First-principles data

Q: What does SevenNet-l3i5 (machine-learned potential) give for HfZrTiGeO8 (space group I-4)?
A: The compression modulus is 205 GPa.

Task: estimate the bond-order (force field) result for ordered Cd0.8Zn0.2Te (space group R3m, #160).
Answer: compression modulus 40 GPa

Q: What does DFT (PBE) give for ZrHf3O8 (space group C222)?
A: The compression modulus is 182 GPa.

Q: What does MACE-MPA-0+D3(BJ) (machine-learned potential) give for CdHgS4Zn2 (space group Pm, #6)?
A: The compression modulus is 65 GPa.